Computed values

Calculations on an orthorhombic Pb3S2Se(010) slab in Immm (6.0 Å thick layer) with HSEsol yield a calculated energy band gap of 2.0 eV.
Calculations on rocksalt BaO with rev-vdW-DF2 yield a calculated energy band gap of 1.9 eV. Experiment gives it a band gap of 4.2 eV (single crystal).